Compound; Space group; System; Theory; Calculated lowest direct bandgap [eV]; measured
BaTiO3; Amm2; -4.5% biaxial strain in the (010) plane; r²SCAN; 3.136; unstrained BaTiO3 (tetragonal, P4mm): smallest direct gap = 3.13 eV (single crystal, 298 K, from k^2 extrapolation, optical absorption edge)